Simulation summary

## Ca2CrO4 (I4/mmm, #139), FM spin arrangement
DFT (r2SCAN) results
DOS near E_F (about ±0.4 eV): 0.308 states/eV per atom
near-E_F spin polarization: 99.92 %
maximum local spin moment: 1.922 Bohr magnetons

## MgMnCl4 (P2/m)
rev-vdW-DF2 results
heat of formation: -1.62 eV/atom

## Ru4CoIr7 (C2, #5), -1.2% uniaxial strain parallel to [010]
CHGNet 0.3.0 (machine-learned potential) results
mean atomic volume: 14.0 Å³ per atom

## FeCo4Pt6Cu (Pmm2, #25)
vdW-DF2 results
remark: doubtful: it includes the strain energy of another functional's geometry
heat of formation: 0.05 eV/atom

## Pb3Cd2S3Te2 (R3m, #160)
hybrid DFT (HSE06) results
mean atomic volume: 26.9 Å³ per atom

## Ge7Se6Te (C2/m)
hybrid DFT (HSE06) results
theoretical E_g (direct): 0.262 eV

## Ag2CdSiS3Te (Pc, #7)
PET-OMat-S (machine-learned potential) results
B_0: 39 GPa

## CaSr3Pd (I4mm, #107), at the lattice parameters of BaSr3Pd
DFT (PBEsol) results
B_0: 13 GPa

## SrRuO3 (I4/mcm, #140), pressurized to 1.5 GPa
PBEsol+DMFT results
largest lasting magnetic moment of any d shell in the paramagnetic regime: 1.181 Bohr magnetons
largest instantaneous d-shell magnetic moment: 1.838 Bohr magnetons
effective mass enhancement: 2.529

## Cu2AgIn4 (R-3m, #166)
DFT (LDA) results
heat of formation: 0.04 eV/atom

## C7H7NO3S (P-1, #2), pressurized to 6 GPa
HSE06+D3(BJ) results
theoretical E_gap: 2.57 eV

## AlGaP2Te4Se4 (P1, #1), -0.5% uniaxial strain parallel to [100]
MACE-MPA-0 (machine-learned potential) results
energy difference ΔE with respect to the unstrained lattice: 0.077 meV per atom
axial stress under uniaxial loading (tensile positive): -0.156 GPa